Ti3Ir [Fm-3m], (110) surface, 4.4 Å film
functional: r2SCAN+SOC
surface energy σ: 2.05 J m-2

(010)-oriented S2SnSr surface [No. 11], 8.3 Å thick film
functional: hybrid DFT (HSE06)
remark: doubtful: it includes the strain energy of another functional's geometry
surface energy σ: 0.35 J m-2

(110)-oriented PtTaZn2 surface [No. 99], 8.0 Å thick film
functional: vdW-DF3-opt1
remark: doubtful: it includes the strain energy of another functional's geometry
surface energy σ: 2.00 J m-2

(001)-oriented CuGa5Pd6 surface [No. 10], 6.1 Å thick film
functional: HSE12s
remark: doubtful: it includes the strain energy of another functional's geometry
surface energy σ: 1.07 J m-2

(010)-oriented CNbV surface [No. 12], 9.0 Å thick film
functional: DFT (PBEsol)
surface energy σ: 3.21 J m-2

(010)-oriented O2S2SnSr2 surface [No. 12], 5.7 Å thick film
functional: hybrid DFT (HSE06)
surface energy σ: 0.77 J m-2

Rh4Ni [I4/m], (100) surface, 8.8 Å film
functional: DFT (PBEsol)
surface energy σ: 3.04 J m-2

(010)-oriented CuHg2InSe4 surface [No. 8], 8.4 Å thick film
functional: PBEsol+D3
remark: doubtful: it includes the strain energy of another functional's geometry
surface energy σ: 0.49 J m-2

ScHf3C2S2 [P3m1], (11-20) surface, 6.7 Å film
functional: MACE-MPA-0 (machine-learned potential)
surface energy σ: 1.91 J m-2

cadmium oxide (CdO) [No. 176], (0001) facet, 5.6 Å thick film
functional: PET-OMat-S (machine-learned potential)
surface energy σ: 0.57 J m-2
experimental value: CdO (Fm-3m): mean surface energy 0.5 J/m² (rough surface enthalpy from heat of dissolution of powder, heat of solution calorimetry)

(110)-oriented Ta3VW2 surface [No. 123], 6.8 Å thick film
functional: DFT (PBEsol)
surface energy σ: 2.99 J m-2

(101)-oriented MoSi2-type AlAu2 surface, 9.3 Å thick film
functional: vdW-DF
remark: doubtful: it includes the strain energy of another functional's geometry
surface energy σ: 0.97 J m-2

(11-20)-oriented Co3NiRh2 surface [No. 156], 6.4 Å thick film
functional: DFT (PBEsol)
surface energy σ: 2.73 J m-2

(100)-oriented CS3Y4 surface [No. 139], 10.8 Å thick film
functional: PET-OMat-S (machine-learned potential)
surface energy σ: 0.53 J m-2

(100)-oriented orthorhombic gadolinium aluminate surface, 8.0 Å thick film
functional: DFT (r2SCAN)
surface energy σ: 1.66 J m-2

(100)-oriented CdMg2S5Zn2 surface [No. 119], 5.9 Å thick film
functional: DFT (r2SCAN)
surface energy σ: 0.61 J m-2